Computed values

| compound | space group | case | theory | remark | harmonic average of the effective mass of holes over crystal directions [m₀] |
|---|---|---|---|---|---|
| BePb4SSe4 | I4mm | - | r²SCAN+rVV10 | - | 0.406 |
| MgHgSe2 | Pm | - | PBEsol | - | 0.194 |
| GaO6SbSr2 | Fm-3m, cubic | - | PW91 | doubtful | 1.104 |
| ordered MgGe0.5Sn0.5N2 | Pc, monoclinic | -1% (001) biaxial strain | PBEsol | - | 0.502 |
| Ge5SnN8 | Pm | - | mBJ | doubtful | 4.275 |
| AuCl4In | C2/m, monoclinic | 1 GPa | LDA (VWN) | doubtful | 2.764 |
| O5Ta2 | Pmm2, orthorhombic | biaxially strained by +2% in the (001) plane, cell otherwise fixed | RPBE | - | 1.853 |
| ordered Mg0.75Zn0.25S0.75Se0.25 | Pmm2, orthorhombic | biaxially strained by -3% in the (001) plane, cell otherwise fixed | PBEsol | doubtful | 0.844 |